formula & space group & case & functional & remark & result \\
\hline
bimolecular oxidative-addition reaction between Pt(CH2CHCH2)2(g) and SiHCl3(g) producing PtH(CH2CHCH2)2(SiCl3)(g) & - & - & ωB97M-V//ωB97X-D3(BJ) & - & Eckart tunneling factor at the highest transition state (100 °C) 1; Eckart tunneling factor at the highest transition state (200 °C) 1; Eckart tunneling factor at the highest transition state (300 °C) 1; Eckart tunneling factor at the highest transition state (400 °C) 1 \\
Cu2O(111) (clean surface) & - & Hf atom (bonded to 3 N and 5 C, and to O of the surface) of intact adsorbed HfCp(NMe2)3, at a coverage of 0.81/nm² & HSE06 ΔSCF on r2SCAN+rVV10 geometries & not checked against measurements; another termination may be more stable; the surface is metastable, as it has a lower form; partly dissociated, with a bond stretched by over 18%; less sure, as electrons probably drifted into a level that the hole pulls down; less sure for a transition metal in a compound & core-level Hf 4f7/2 binding-energy shift (relative to Hf bonded to 3 N and 5 C in gaseous HfCp(NMe2)3) 0.94 eV \\
Ca-doped polar orthorhombic (Pca2_1) HfO2 with Ca on 3.12% of cation sites, compensating vacancies on 1.56% and uncompensated vacancies on 3.12% of the O sites & - & 0 GPa, one Hf31CaO61 quasirandom supercell, spatially uniform +P to −P switching, tetragonal pathway & r2SCAN+rVV10 & - & volume per cation site (at the transition state) 33.19 Å³; computed band gap (at the transition state) 1.8 eV \\
alpha-Al2O3 & - & yttrium-hydrogen pair (Y_Al–H_i), charge 0, spin 1/2, about C1 symmetry, nucleus: H with 2 Al at 1.91 to 2.00 Å and 6 O at 2.00 to 2.11 Å, part of the defect and with the most spin & DFT-HSE06 & this charge is never the stable one & isotropic ¹H hyperfine coupling a 1413 MHz; axial ¹H hyperfine coupling b (A∥ = a + 2b) 7.41 MHz; net spin on the atom (in its Voronoi cell) 0.662 electrons; net s spin on the atom (in its PAW sphere) 0.367 electrons; net p spin on the atom (in its PAW sphere) 0.001 electrons \\
amorphous In-Ga oxide (In:Ga = 1:5) & - & O atom (bonded to 2 In and 2 Ga at 1.91 to 2.33 Å), defect-free, quenched sample 5 & DFT-r2SCAN & such values missed their lab check; a learned potential made the glass & quadrupole coupling C_Q of ¹⁷O 2.74 MHz; field-gradient asymmetry η 0.49 \\
reaction Ni(iPr-dad)* → Ni* + iPr-dad* on Al-terminated Ni2Al3(10-11) & - & iPr-dad: 1,4-diisopropyl-1,4-diazabutadiene & optB88-vdW//rev-vdW-DF2 & the same calculation in rev-vdW-DF2 missed its lab check; the barrier may be far too high, as the top wasn't joined to the reactant; no saddle, as the path falls straight to the products & energy of the proposed path's top above the adsorbed reactant 0.51 eV \\
GaN & - & silver substituting for gallium, charge 0, spin 1, about Cs symmetry, nucleus: Ga with 4 N at 1.94 to 1.95 Å, 1.94 Å from the atom with the most spin, mean of 2 alike, the higher in axial coupling's size of 2 such & PBEsol on HSE06 geometries & the isotropic part lacks core polarization & isotropic ⁶⁹Ga hyperfine coupling a -20.8 MHz; axial ⁶⁹Ga hyperfine coupling b (A∥ = a + 2b) 1.26 MHz \\
Si & - & gold-sulfur pair (Au_Si–S_Si), charge 0, spin 1/2, about Cs symmetry, nucleus: Si with 4 Si at 2.36 to 2.37 Å, 3.8 Å from the atom with the most spin, mean of 2 alike & PBEsol on HSE06 geometries & the isotropic part lacks core polarization & isotropic ²⁹Si hyperfine coupling a -19.7 MHz; axial ²⁹Si hyperfine coupling b (A∥ = a + 2b) -3.32 MHz \\
clean Mo(110) surface & - & C atom (bonded to 2 H, N and C; one of 2 alike) of intact adsorbed SiH3(NEt2), at a coverage of 0.89/nm² & r2SCAN+rVV10 & at best metastable, as a reacted form is lower & shortest bond length C-H 1.09 Å; longest bond length C-H 1.10 Å; bond length C-N 1.49 Å; bond length C-C 1.52 Å; height above the adsorbate-free surface's top heavy atom 3.1 Å \\
CoSi2 & Fm-3m & interstitial Re next to a vacancy of Co, in a hole beside the vacant site & LAK + defect scattering theory & not checked against measurements & residual resistivity in the dilute limit 22.9 μΩ cm per at.% \\
bare Rh(111) & - & C atom (bonded to O and Co, and to Rh of the surface; one of 4 alike) of intact adsorbed dicobalt hexacarbonyl tert-butylacetylene, coverage 1.01 per nm² & RPBE ΔSCF on r2SCAN+rVV10 geometries & not checked against measurements; partly dissociated, with a bond stretched by over 18%; at best metastable, as a reacted form is lower & core-level C 1s binding-energy shift (relative to C bonded to O and Co in gaseous CCTBA, a mean over 6 such atoms, after adding the adsorbate-free surface's work function) -2.57 eV \\
4H-SiC(000-1), with one H on each top C atom, after adsorbing 1.0 HF per nm² & - & reaction HF(g) → HF(surface, split or whole), 0.98 nm² cell & RPA@PBEsol//r2SCAN+rVV10 & r2SCAN+rVV10 missed its lab check on metals; a rebuilt layer, which a real surface needn't reach; on the hexagonally stacked one of this polytype's two terraces & mean reaction energy (from zero up to this coverage) -0.72 eV \\
an NbOI2-type monolayer of NbOBr2 & - & at -1% biaxial strain, in a form with no polar shift, on the polar form's lattice & DFT (LDA) & not checked against measurements; it has no polar well & energy relative to the polar form 0.0 meV per 8-atom cell \\
SiO2(101) (α-cristobalite, 4.9 single silanols/nm²) & - & band of the rock of CH3 bonded to Si (mixed with the antisymmetric Si-C stretch of CH3 bonded to Si; the 2nd highest in wavenumber of 3 such; 2 modes per cell) at the reacting site before the step O-SiMe3* + AlMe3 → O-AlMe2* + SiMe4 (earlier: SiMe3(NMe2) binds at O-H and loses NMe2 as HNMe2), simulation cell of 1.6 nm² & r2SCAN+rVV10 & such values missed their lab check in r2SCAN+rVV10 & harmonic wavenumber (intensity-weighted mean) 763 cm-1; harmonic wavenumber with D in place of H 622 cm-1 \\
CoCl2(10-14) surface with one added formula unit of CoCl2 & - & reaction Co* + PEt3(g) → Co(PEt3)* at the added Co atom (originally bonded to 4 Cl), cell area 1.49 nm² & HSE06-D3(BJ)//r2SCAN+rVV10 & not checked against measurements & reaction energy of the ligand's uptake -2.31 eV \\
the B20 CoSi(001) / 7 atomic planes of N-terminated rock-salt TaN(111) / B20 CoSi(001) junction & - & listed from the bottom up, matched at 5:12:5 surface cells, strained by up to 2.7%, each crystal's close-packed rows turned from the last one's by 7° then 7° & LDA + Landauer transport & the same calculation in r2SCAN missed its lab check on sharp joins of pure metals; an idealized interface; a layer is distorted or partly rebuilt; sensitive to the cell, as the crystal has few channels; its magnetic state is unsure & specific resistance of one spin channel alone (spin up) 163 fΩ m²; specific resistance of one spin channel alone (spin down) 163 fΩ m² \\
HI* dissociation to H* + I* on I-precovered (6.7 nm⁻²) Si-terminated Mo3Si(110) & - & A = 1.35 nm² & optB88-vdW//rev-vdW-DF2 & the same calculation in rev-vdW-DF2 missed its lab check on clean surfaces' barriers; any barrier to entering the layer is left out & energy of the transition state relative to the gas-phase reactant 0.11 eV \\
the reactant complex of the gas-phase protolysis Cu(dmap)2 + H2O2 → Cu(dmap)(OOH) + Hdmap & - & doublet; Hdmap: 1-dimethylamino-2-propanol, dmap: 1-dimethylamino-2-propoxide & ωB97M-V//ωB97X-D3(BJ) & not checked against measurements & enthalpy at 298 K relative to the separated reactants -64.8 kJ/mol \\
bare buckled-dimer Ge(100), p(2×2) cell, following nitrogen adsorption to 9.4 × 10¹⁴ cm⁻² & - & reaction 1/2 N2(g) → N(surface), cell area 1.28 nm² & r2SCAN+rVV10 & this method missed its lab check on metals; a rebuilt layer, which a real surface needn't reach & mean reaction energy (from 6.2 per nm² up to this coverage) -0.07 eV \\
ZnSe & - & boron substituting for selenium, net charge: -1, number of unpaired electrons: 2 & DFT-PBEsol & its small supercell probably lowers the symmetry; from a small supercell, whose images affect the defect strongly & distance from B to Zn (the 4 nearest Zn) 2.09 Å; stretching force constant between B and Zn (the 4 nearest Zn) 5.2 eV/Å² \\
gaseous CoF(iPr-amd)⁺ & - & quintet, cation of: (N,N'-diisopropylacetamidinato)fluorocobalt & ωB97X-D3(BJ) & a ground state's spin is unsure & Co-F distance 1.741 Å; Co-N distance (center to ligand) 2.038 Å; F-Co-N angle 143 degrees; N-Co-N angle 64 degrees \\
ZnF2(a) → ZnF(a) + F(a) on the Pt(111) facet & - & - & RPBE//rev-vdW-DF2 & this method puts whole depositions too far uphill & reaction energy (each species adsorbed separately) 0.13 eV \\
bare Al(111) surface & - & ordered monolayer of the thiol C11H24S (R-SH → RS* + ½ H2, R = undecyl), 3.63 molecules/nm², 1 per cell & r2SCAN+rVV10 on rev-vdW-DF2 geometries & this kind of calculation missed its lab check; such changes were mostly too negative; a thicker slab binds a little more weakly & change in work function on coating -0.90 eV \\
gallium zinc oxide (amorphous, 1 Ga per 1 Zn) & - & O atom (neighbours Ga at 1.85 Å (which has 4 O), Ga at 1.96 Å (5 O), Zn at 2.01 Å (4 O), Ga at 2.18 Å (5 O)), pristine, quenched model 5 & DFT-r2SCAN & not checked against measurements; a learned potential made the glass & initial-state O 1s binding-energy shift (relative to its element's mean in the defect-free film) 0.33 eV \\
Si2H6 adsorbed on a silicon-terminated NiSi2(111) slab precovered with 8.7 chlorine atoms per nm² & - & A = 1.15 nm² & rev-vdW-DF2 & the surface itself rearranges & longest Si-H bond length within the adsorbate 1.50 Å; Si-Si bond length within the adsorbate 2.34 Å \\
trivalent Ge center back-bonded to two Ge atoms and one O atom near the Ge(001)/HfO2 interface & - & 0.4 Å into the Ge from interface 2, the lower (001) face of Ge against HfO2, total charge 0, reaction: Ge• + H2O → Ge-OH + H & DFT-HSE06 & one path at one site in one model; the released atom ends up bonded, not free; may include a change elsewhere in the stack; more than one step, with one saddle converged; not checked against measurements & energy of the transition state relative to the neutral dangling bond alone and H2O in the gas 0.90 eV \\
a-InGaZnO (In:Ga:Zn = 4:1:1) & - & O atom (bonded to 3 In and 1 Zn; 2.83 Å from the defect) at interstitial H (charge -1; as a hydroxyl; nearest metals In at 2.5 Å, In at 2.5 Å, Zn at 2.5 Å, In at 2.8 Å and In at 3.0 Å) & HSE06 on r2SCAN geometries & such values missed their lab check; a learned potential made the glass; metals trap two of the electrons, and in HSE06 such forms are almost never as stable as charge +1; includes a lasting rearrangement of the glass & quadrupole coupling C_Q of ¹⁷O 3.70 MHz \\
aqueous cleavage of the Ge-O bond of Ge(GeH3)3-OGeH3 (a cluster model of germanium's native oxide) by F⁻ & - & 1 M etchant, 3 more waters treated explicitly, associative channel & ωB97M-V/C-PCM//B3LYP-D4 & this method missed its lab check; the change with temperature is unreliable; rough, as its top isn't a saddle & log10 of the Eyring rate per bond in s⁻¹ (80 °C, 1 mol/L of etchant) -1.3 \\
indium zinc oxide (amorphous, 1 In per 3 Zn) & - & interstitial H (charge 0; as H on metal; nearest metals Zn at 1.8 Å, Zn at 2.0 Å, In at 2.3 Å, In at 3.0 Å and Zn at 3.1 Å) & DFT-HSE06 & not checked against measurements; a learned potential made the glass; the structure isn't a minimum in HSE06 & energy relative to the mean of the two neighbouring charge states (positive if this form is never stable, counting only the hydride at -1) 2.36 eV \\
monoclinic ZrO2 & P2_1/c & nickel substituting for zirconium, spin state with total moment 2 μB for defect charge 0 and 1 μB for defect charge -1 & HISS & the same atoms are lower as another defect; this method missed its lab check & transition level above valence band (0/-1) 1.65 eV; transition level below conduction band (0/-1) 4.49 eV \\
reaction Ti(N(CH3)2)3(Cp)* → Ti(N(CH3)2)3* + (Cp)* on Si-terminated C54-TiSi2(111) precovered with 8.8 Cl per nm² & - & A = 1.82 nm² & optB88-vdW//rev-vdW-DF2 & the same calculation in rev-vdW-DF2 missed its lab check on clean surfaces' barriers; the surface itself rearranges; the layer rearranges into a lower form than its reference; an adsorbed state may be short-lived; counts from the reactant's rearranged layer; may include a further rebuilding of the surface; a lower path may have been missed & activation barrier from the adsorbed reactant 1.62 eV \\
uncharged aqueous species [Bi(C6H4O2)(OH)(H2O)2] & - & roughly square pyramidal, singlet, ligand bound by 2 phenolic O; ligand, in any protonation state: catecholate & ωB97M-V/SMD//B3LYP-D4 with no outer waters & - & lowest Wiberg bond order from Bi to the ligand's phenolic O 0.52; highest Wiberg bond order from Bi to the ligand's phenolic O 0.53; Wiberg bond order from Bi to hydroxide 0.65; lowest Wiberg bond order from Bi to water 0.14; highest Wiberg bond order from Bi to water 0.15 \\